Within r²SCAN+rVV10, a rutile TiO₂ supercell (8 formula units) with 1 Si substituting for Ti ((001) film, 0% biaxial strain, space group C2/m, ideal rutile axes with a ≤ b) (remark: this method missed its lab check; r2SCAN+rVV10 missed a lab check of how strain shifts anatase's soft mode; undoped rutile TiO2 comes out much too soft) is found to have a soft-mode frequency along a of 171 cm-1, a soft-mode frequency along b of 171 cm-1, a soft-mode frequency along c of 125 cm-1, a soft-mode share of the ionic permittivity along a of 0.24, a soft-mode share of the ionic permittivity along b of 0.24 and a soft-mode share of the ionic permittivity along c of 0.37.

Within GGA-PBEsol, anatase TiO₂ co-doped with 1 La substituting for Ti and 1 interstitial H per 8 formula units (most stable arrangement identified, P1 cell fully relaxed at 0 GPa, ideal anatase axis convention with a ≤ b) (remark: the same calculation in r2SCAN+rVV10 missed its lab check; the cell is polar, so this may be a frozen ferroelectric's response) is found to have a soft-mode frequency along a of 83 cm-1, a soft-mode frequency along b of 135 cm-1, a soft-mode frequency along c of 248 cm-1, a soft-mode share of the ionic permittivity along a of 0.51, a soft-mode share of the ionic permittivity along b of 0.14 and a soft-mode share of the ionic permittivity along c of 0.21.

the 4-formula-unit SrTiO₃ perovskite supercell with 1 Ba substituted for Sr ((001) film clamped to the lattice of SrRuO3, space group Pm, pseudocubic axes a ≤ b) was studied in DFT-LDA (remark: the same calculation in r2SCAN+rVV10 missed its lab check; for one orientation of the dopants; the cell is polar, so this may be a frozen ferroelectric's response; its symmetry isn't settled; r2SCAN+rVV10 missed a lab check of how strain shifts anatase's soft mode; omits the quantum motion that keeps real SrTiO3 non-polar), where its soft-mode frequency along a equals -10 cm-1, its soft-mode frequency along b equals -10 cm-1, its soft-mode frequency along c equals 99 cm-1, its soft-mode share of the ionic permittivity along a equals 0.32, its soft-mode share of the ionic permittivity along b equals 0.32 and its soft-mode share of the ionic permittivity along c equals 0.33.

Within GGA-PBEsol, a CaTiO₃-based perovskite alloy with 6 Y on the Ca sublattice and 6 Al on the Ti sublattice per 8 formula units (one stress-free SQS supercell, Pm symmetry, a_pc ≤ b_pc ≤ c_pc) (remark: the same calculation in r2SCAN+rVV10 missed its lab check; the perovskite cell's tilts and polarity may come from its cation order) is found to have a soft-mode frequency along a of 202 cm-1, a soft-mode frequency along b of 222 cm-1, a soft-mode frequency along c of 236 cm-1, a soft-mode share of the ionic permittivity along a of 0.33, a soft-mode share of the ionic permittivity along b of 0.13 and a soft-mode share of the ionic permittivity along c of 0.13.

(Zn + Ta)-doped rutile TiO₂ (8-f.u. cell, Ti sites substituted with 1 Zn and 2 Ta) (stress-free orthorhombic cell (Imm2), most stable ordering examined, axes of the rutile prototype with a ≤ b) was studied in r²SCAN+rVV10 (remark: this method missed its lab check; functionals disagree on whether it's polar; the cell is polar, so this may be a frozen ferroelectric's response; undoped rutile TiO2 comes out much too soft), where its soft-mode frequency along a equals 57 cm-1, its soft-mode frequency along b equals 57 cm-1, its soft-mode frequency along c equals 87 cm-1, its soft-mode share of the ionic permittivity along a equals 0.48, its soft-mode share of the ionic permittivity along b equals 0.48 and its soft-mode share of the ionic permittivity along c equals 0.10.

Within r²SCAN+rVV10, an anatase cell of 16 TiO₂ units in which fluorine replaces 4 of the oxygen atoms and 1 titanium atom is missing (most stable arrangement identified, C2 cell fully relaxed at 0 GPa, ideal anatase axis convention with a ≤ b) (remark: this method missed its lab check) is found to have a soft-mode frequency along a of 260 cm-1, a soft-mode frequency along b of 260 cm-1, a soft-mode frequency along c of 330 cm-1, a soft-mode share of the ionic permittivity along a of 0.17, a soft-mode share of the ionic permittivity along b of 0.17 and a soft-mode share of the ionic permittivity along c of 0.26.

Within DFT-LDA, the 8-formula-unit SrTiO₃ perovskite supercell with 4 Ca substituted for Sr (one quasi-random cell, (110) film clamped to the lattice of SrRuO3, space group Pm, pseudocubic axes a ≤ b) (remark: the same calculation in r2SCAN+rVV10 missed its lab check; the perovskite cell's tilts and polarity may come from its cation order; functionals give different space groups; for one orientation of the dopants; the cell is polar, so this may be a frozen ferroelectric's response; r2SCAN+rVV10 missed a lab check of how strain shifts anatase's soft mode; omits the quantum motion that keeps real SrTiO3 non-polar) is found to have a soft-mode frequency along a of 49 cm-1, a soft-mode frequency along b of 72 cm-1, a soft-mode frequency along c of 65 cm-1, a soft-mode share of the ionic permittivity along a of 0.61, a soft-mode share of the ionic permittivity along b of 0.15 and a soft-mode share of the ionic permittivity along c of 0.88.

rutile-phase TiO₂ containing 2 B in place of Ti and 1 vacant O site per 16 formula units (space group P1, lowest-energy configuration sampled, fully relaxed at zero pressure, a ≤ b in the parent rutile frame) was studied in DFT-LDA (remark: the same calculation in r2SCAN+rVV10 missed its lab check; the cell is polar, so this may be a frozen ferroelectric's response; undoped rutile TiO2 comes out much too soft), where its soft-mode frequency along a equals 179 cm-1, its soft-mode frequency along b equals 86 cm-1, its soft-mode frequency along c equals 139 cm-1, its soft-mode share of the ionic permittivity along a equals 0.15, its soft-mode share of the ionic permittivity along b equals 0.14 and its soft-mode share of the ionic permittivity along c equals 0.19.

anatase TiO2 ((001) film clamped to the lattice of LaNiO3, space group I41/amd, the ideal anatase cell's axes a ≤ b) was studied in r²SCAN+rVV10 (remark: this method missed its lab check; r2SCAN+rVV10 missed a lab check of how strain shifts anatase's soft mode), where its soft-mode frequency along a equals 219 cm-1, its soft-mode frequency along b equals 219 cm-1, its soft-mode frequency along c equals 346 cm-1, its soft-mode share of the ionic permittivity along a equals 0.89, its soft-mode share of the ionic permittivity along b equals 0.89 and its soft-mode share of the ionic permittivity along c equals 1.

Within r²SCAN+rVV10, rutile-type TiO₂ with 1 Y on the Ti sublattice and 1 Cl on the O sublattice per 8-formula-unit cell (minimum-energy configuration among those examined, no residual stress, sp. gr. Cm, rutile parent-cell axes (a ≤ b)) (remark: this method missed its lab check; the cell is polar, so this may be a frozen ferroelectric's response; its symmetry isn't settled; undoped rutile TiO2 comes out much too soft) is found to have a soft-mode frequency along a of 18 cm-1, a soft-mode frequency along b of 18 cm-1, a soft-mode frequency along c of 154 cm-1, a soft-mode share of the ionic permittivity along a of 0.11, a soft-mode share of the ionic permittivity along b of 0.11 and a soft-mode share of the ionic permittivity along c of 0.13.

Within GGA-PBEsol, the rock-salt polymorph of MgO ((001) film at 0% biaxial strain, space group Fm-3m, pseudocubic axes a ≤ b) (remark: the same calculation in r2SCAN+rVV10 missed its lab check; r2SCAN+rVV10 missed a lab check of how strain shifts anatase's soft mode) is found to have a soft-mode frequency along a of 391 cm-1, a soft-mode frequency along b of 391 cm-1, a soft-mode frequency along c of 391 cm-1, a soft-mode share of the ionic permittivity along a of 1, a soft-mode share of the ionic permittivity along b of 1 and a soft-mode share of the ionic permittivity along c of 1.

B1 MgO with 1 substitutional Be on the Mg sublattice per 16-formula-unit supercell ((111) film clamped to the lattice of NbN, space group Cm, pseudocubic axes a ≤ b ≤ c) was studied in GGA-PBEsol (remark: the same calculation in r2SCAN+rVV10 missed its lab check; r2SCAN+rVV10 missed a lab check of how strain shifts anatase's soft mode), where its soft-mode frequency along a equals 317 cm-1, its soft-mode frequency along b equals 317 cm-1, its soft-mode frequency along c equals 317 cm-1, its soft-mode share of the ionic permittivity along a equals 0.13, its soft-mode share of the ionic permittivity along b equals 0.14 and its soft-mode share of the ionic permittivity along c equals 0.14.

Within GGA-PBEsol, anatase-type TiO₂ (film orientation: (101), biaxial strain: -0.5%, space group: C2/m, axes: ideal anatase cell) (remark: the same calculation in r2SCAN+rVV10 missed its lab check; r2SCAN+rVV10 missed a lab check of how strain shifts anatase's soft mode) is found to have a soft-mode frequency along a of 218 cm-1, a soft-mode frequency along b of 237 cm-1, a soft-mode frequency along c of 330 cm-1, a soft-mode share of the ionic permittivity along a of 0.83, a soft-mode share of the ionic permittivity along b of 0.78 and a soft-mode share of the ionic permittivity along c of 1.

(Mg + Sb)-doped rutile TiO₂ (8-f.u. cell, Ti sites substituted with 1 Mg and 2 Sb) (stress-free orthorhombic cell (Imm2), most stable ordering examined, axes of the rutile prototype with a ≤ b) was studied in r²SCAN+rVV10 (remark: this method missed its lab check; the cell is polar, so this may be a frozen ferroelectric's response; undoped rutile TiO2 comes out much too soft), where its soft-mode frequency along a equals 51 cm-1, its soft-mode frequency along b equals 51 cm-1, its soft-mode frequency along c equals 166 cm-1, its soft-mode share of the ionic permittivity along a equals 0.63, its soft-mode share of the ionic permittivity along b equals 0.63 and its soft-mode share of the ionic permittivity along c equals 0.14.

an anatase cell of 24 TiO₂ units in which aluminum replaces 2 of the titanium atoms and 1 oxygen atom is missing (most stable configuration found, cell and ions fully relaxed, P2/m symmetry, ideal anatase axes (a ≤ b)) was studied in GGA-PBEsol (remark: the same calculation in r2SCAN+rVV10 missed its lab check), where its soft-mode frequency along a equals 199 cm-1, its soft-mode frequency along b equals 147 cm-1, its soft-mode frequency along c equals 304 cm-1, its soft-mode share of the ionic permittivity along a equals 0.13, its soft-mode share of the ionic permittivity along b equals 0.12 and its soft-mode share of the ionic permittivity along c equals 0.16.

the 8-formula-unit SrTiO₃ perovskite supercell with 4 Ba substituted for Sr (one quasi-random cell, (001) film at +2% biaxial strain, space group Ama2, pseudocubic axes a ≤ b) was studied in GGA-PBEsol (remark: the same calculation in r2SCAN+rVV10 missed its lab check; for one orientation of the dopants; the cell is polar, so this may be a frozen ferroelectric's response; r2SCAN+rVV10 missed a lab check of how strain shifts anatase's soft mode; omits the quantum motion that keeps real SrTiO3 non-polar), where its soft-mode frequency along a equals 135 cm-1, its soft-mode frequency along b equals 135 cm-1, its soft-mode frequency along c equals 138 cm-1, its soft-mode share of the ionic permittivity along a equals 0.21, its soft-mode share of the ionic permittivity along b equals 0.21 and its soft-mode share of the ionic permittivity along c equals 0.41.